Calculated properties

- PtTiZr2 (space group P4/mmm): r²SCAN formation energy -0.57 eV per atom
- Al3CoNi2Zr3 (space group P-62m): r²SCAN formation energy -0.60 eV per atom
- Cs2HgIn2Cl6 (space group P-1): r2SCAN+rVV10 formation energy -1.53 eV per atom
- KNa2PS4 (space group I-42m): r2SCAN+rVV10 formation energy -1.09 eV per atom